DFT results

| formula | symmetry | method | result |
|---|---|---|---|
| TaV2Mo2 | R-3m | r²SCAN | states at Fermi level with spin-orbit coupling 0.79 per eV per atom |
| AgSb4Te7 | P-3m1 | r2SCAN+rVV10 | states at Fermi level with spin-orbit coupling 0.37 per eV per atom |
| intermetallic Sr2Pt4AgIn3 | P-4m2, #115 | r²SCAN | states at Fermi level with spin-orbit coupling 0.41 per eV per atom |
| Sr2Au3GaSn4 | P-4m2 | r²SCAN | states at Fermi level with spin-orbit coupling 0.31 per eV per atom |
| intermetallic Au2CuGa | Fm-3m, #225 | r²SCAN | states at Fermi level with spin-orbit coupling 0.27 per eV per atom |
| scandium platinum sulfide Sc2PtS | Cmcm, #63 | r²SCAN | states at Fermi level with spin-orbit coupling 0.48 per eV per atom; cohesive energy with spin-orbit coupling 5.71 eV/atom |
| FeNi2Ir3 | C2/m | r²SCAN | states at Fermi level with spin-orbit coupling 0.92 per eV per atom; cohesive energy with spin-orbit coupling 5.55 eV/atom |
| intermetallic Ti3InBi5 | P6/mmm, #191 | r2SCAN+rVV10 | states at Fermi level with spin-orbit coupling 0.69 per eV per atom |
| Na2PuZr2Se6 | C2/m | r2SCAN+rVV10 | states at Fermi level with spin-orbit coupling 0.37 per eV per atom |
| intermetallic PdCu5Au2 | I4/mmm, #139 | r²SCAN | states at Fermi level with spin-orbit coupling 0.27 per eV per atom |
| erbium iridium silicide ErIrSi | Pnma, #62 | r²SCAN | states at Fermi level with spin-orbit coupling 0.31 per eV per atom |
| Hf6Ru5Ir | Immm | r²SCAN | states at Fermi level with spin-orbit coupling 0.36 per eV per atom; cohesive energy with spin-orbit coupling 6.98 eV/atom |
| Ru2TaSi | I4/mmm | r²SCAN | states at Fermi level with spin-orbit coupling 0.38 per eV per atom; cohesive energy with spin-orbit coupling 6.65 eV/atom |
| Ti4SbPN2 | P-6m2 | r²SCAN | states at Fermi level with spin-orbit coupling 0.64 per eV per atom |
| strontium platinum gallium boride Sr2Pt6GaB | R-3m, #166 | r²SCAN | states at Fermi level with spin-orbit coupling 0.37 per eV per atom |
| intermetallic CaIn2Sn2 | Cmcm, #63 | r²SCAN | states at Fermi level with spin-orbit coupling 0.53 per eV per atom |